Calculated properties

r2SCAN meta-GGA run on Cu4Co3Fe3 (space group P3m1, trigonal), at the lattice parameters of Fe3Co3Pd4 finished: net spin moment = 1.5 μB/atom
r2SCAN meta-GGA run on NiPd4Fe4Mn (space group P4mm, tetragonal) finished: net spin moment = 1.8 μB/atom
r2SCAN meta-GGA run on Ta2VSnSe8 (space group P3m1) finished: net spin moment = 0.1 μB/atom
HSE06 hybrid DFT run on Co2Ni2Cu3 (space group Imm2) finished: net spin moment = 0.8 μB/atom